Within PBEsol+DMFT, LaFeO₃ (No. 74) (+1.6% biaxial strain in the (001) plane, other dimensions held) is found to have a largest long-lived d-shell local moment in the paramagnetic state of 4.663 Bohr magnetons and a max. instantaneous d moment of 4.693 Bohr magnetons. FeIr₂Zn (No. 123) was studied in PBEsol+DMFT (remark: not the ground state), where its largest long-lived d-shell local moment in the paramagnetic state equals 1.243 Bohr magnetons, its max. instantaneous d moment equals 2.123 Bohr magnetons and its quasiparticle mass enhancement factor m*/mb equals 2.290. Y₂Ir₂Co (No. 71) (at 10 GPa) was studied in PBEsol+DMFT, where its largest long-lived d-shell local moment in the paramagnetic state equals 0.870 Bohr magnetons, its max. instantaneous d moment equals 1.616 Bohr magnetons and its quasiparticle mass enhancement factor m*/mb equals 2.006. MgIrNiGa (F-43m) was studied in PBEsol+DMFT, where its largest long-lived d-shell local moment in the paramagnetic state equals 0.095 Bohr magnetons, its max. instantaneous d moment equals 0.938 Bohr magnetons and its quasiparticle mass enhancement factor m*/mb equals 1.214.